DFT results

| Compound | Symmetry | Method | Result |
|---|---|---|---|
| FeMnZr | Imma | r²SCAN | atomic volume 15.3 Å³/atom |
| AlGeAsO₆ | Pmn2₁ | r2SCAN+rVV10 | net magnetic moment μ 0.00 Bohr magnetons per atom |